DFT results

| compound | symmetry | method | result |
|---|---|---|---|
| Sr4Al6O12S | I-43m | Boltzmann equation in r2SCAN | share of the lattice thermal conductivity that is tunnelling between modes at 300 K by the Boltzmann equation in r2SCAN 29.86 %; ratio of the best direction's lattice thermal conductivity to the worst's at 300 K by the Boltzmann equation in r2SCAN 1.00; lattice thermal conductivity in r2SCAN at 300 K in the worst direction 1.79 W/(m K); mean width of the phonons, as a share of their frequency, at 300 K by the Boltzmann equation in r2SCAN 4.00 %; mean lattice thermal conductivity at 300 K by the Boltzmann equation in r2SCAN 1.79 W/(m K) |
| La6IrO12 | R-3, No. 148 | Boltzmann equation in r2SCAN | share of the lattice thermal conductivity that is tunnelling between modes at 300 K by the Boltzmann equation in r2SCAN 9.00 %; mean width of the phonons, as a share of their frequency, at 300 K by the Boltzmann equation in r2SCAN 2.50 % |
| CaMgS2 | R-3m, No. 166 | Boltzmann equation in r2SCAN | share of the lattice thermal conductivity that is tunnelling between modes at 300 K by the Boltzmann equation in r2SCAN 2.75 %; ratio of the best direction's lattice thermal conductivity to the worst's at 300 K by the Boltzmann equation in r2SCAN 1.17; lattice thermal conductivity in its worst direction at 300 K by the Boltzmann equation in r2SCAN 8.93 W/(m K); mean width of the phonons, as a share of their frequency, at 300 K by the Boltzmann equation in r2SCAN 1.33 %; mean lattice thermal conductivity at 300 K by the Boltzmann equation in r2SCAN 9.44 W/(m K) |
| Lu2MoO6 | C2/c, No. 15 | Boltzmann equation in r2SCAN | share of the lattice thermal conductivity that is tunnelling between modes at 300 K by the Boltzmann equation in r2SCAN 21.45 %; ratio of the best direction's lattice thermal conductivity to the worst's at 300 K by the Boltzmann equation in r2SCAN 1.44; lattice thermal conductivity in its worst direction at 300 K by the Boltzmann equation in r2SCAN 2.21 W/(m K); mean width of the phonons, as a share of their frequency, at 300 K by the Boltzmann equation in r2SCAN 2.58 %; mean lattice thermal conductivity in r2SCAN at 300 K 2.6 W/(m K) |